DFT results

1. Al1 O1 Yb3 (space group Pm3̄m, no. 221): r2SCAN meta-GGA enthalpy of formation -1.49 eV atom⁻¹
2. AlB2-type chromium diboride (space group P6/mmm, no. 191), non-spin-polarized: r2SCAN meta-GGA enthalpy of formation -0.22 eV atom⁻¹ [lab value: CrB2 (C32, hexagonal, P6/mmm): formation enthalpy = -31 kcal/mol]
3. La3 O3 Se1 (space group C2/m, no. 12): r²SCAN+rVV10 enthalpy of formation -3.27 eV atom⁻¹
4. matlockite-type strontium fluorobromide: HSE06+D3 enthalpy of formation -3.35 eV atom⁻¹
5. NaBeMnF5 (space group C2/c): r²SCAN+U enthalpy of formation -3.19 eV atom⁻¹
6. Ga1 Pd1 Sm1 (space group Pnma, no. 62): r2SCAN meta-GGA enthalpy of formation -0.92 eV atom⁻¹
7. Nb3N (space group Pnma): DFT-LDA enthalpy of formation -0.80 eV atom⁻¹
8. Ge1 Se2 Sr1 (space group Pmc2₁, no. 26): r²SCAN+rVV10 enthalpy of formation -1.29 eV atom⁻¹
9. Fe1 Pb3 Sn12 Te16 (space group R3m, no. 160): r²SCAN+rVV10 enthalpy of formation -0.28 eV atom⁻¹
10. Nb1 W4 (space group R3̄m, no. 166): r2SCAN meta-GGA enthalpy of formation -0.05 eV atom⁻¹
11. In3 S6 Sc1 (space group I4₁/amd, no. 141): r²SCAN+rVV10 enthalpy of formation -1.11 eV atom⁻¹
12. As1 Ru1 S1 (space group P2₁, no. 4): r²SCAN+rVV10 enthalpy of formation -0.48 eV atom⁻¹
13. Sn1 Te4 Zr1 (space group P2/m, no. 10): r2SCAN meta-GGA enthalpy of formation -0.56 eV atom⁻¹
14. Ba2 O1 (space group P4/nmm, no. 129): r2SCAN meta-GGA enthalpy of formation -1.81 eV atom⁻¹
15. Lu3 O7 Ta1 (space group C222₁, no. 20): PBE0 enthalpy of formation -3.51 eV atom⁻¹
16. Co7 Pd24 Re1 (space group Pm3̄m, no. 221): r2SCAN meta-GGA enthalpy of formation 0.01 eV atom⁻¹
17. lithium aluminum disulfide (space group Pna2₁, no. 33): r²SCAN+rVV10 enthalpy of formation -1.48 eV atom⁻¹
18. Aurivillius-phase SrBi2Ta2O9 (space group Cmc21): r²SCAN+rVV10 enthalpy of formation -2.66 eV atom⁻¹
19. PbZrO3 (space group Pbam): HSE06 hybrid DFT enthalpy of formation -2.54 eV atom⁻¹
20. Ni6AlGe (space group Fm-3m): r2SCAN meta-GGA enthalpy of formation -0.33 eV atom⁻¹
21. Cu3Ag4 (space group I4/mmm): r2SCAN meta-GGA enthalpy of formation 0.05 eV atom⁻¹
22. Al6 La4 O15 (space group C2/c, no. 15): HSE06 hybrid DFT enthalpy of formation -3.29 eV atom⁻¹
23. Cd1 Mn7 O12 (space group Im3̄, no. 204): r2SCAN meta-GGA enthalpy of formation -1.98 eV atom⁻¹
24. Ga2SeS (space group P3m1): rev-vdW-DF2 enthalpy of formation -0.46 eV atom⁻¹